Simulation summary

Within r2SCAN meta-GGA, AlCuLa$_2$O$_6$ (space group Pmna) is found to have a magnetic moment of 0.00 μB per atom.
CdCu$_2$S$_4$Ti (space group P$\bar{4}$2m) was studied in r2SCAN meta-GGA, where its magnetic moment equals 0.00 μB per atom.